lead tetrachloride (PbCl<sub>4</sub>) (C2/c, #15) by PBEsol+D3(BJ) (remark: without LO-TO splitting) → highest optical phonon frequency at Γ 322 1/cm
Li<sub>6</sub>AsBi (P-6m2, #187) by r2SCAN+SOC → enthalpy of formation -0.68 eV/atom
ScRhPdCu (Pmmm, #47) by r2SCAN → λ 0.231, electron mean free path at 300 K 10.02 nm
alpha-tin monoxide (P4/nmm, #129), -2% uniaxial strain along [110] by LDA → electronic density of states near the Fermi level (within about 0.2 eV) 0.052 states/eV per atom